With HISS, we obtain for a Si dangling bond (backed by three Si, a centre of the Pb family) near the interface of SiO2 on Si(001) under 1.5% biaxial compression (0.9 Å into the Si from interface 1) (remark: one site in one model; the same calculation in HSE06 failed its lab check) a defect level (0/-1) above EV of silicon of 1.06 eV.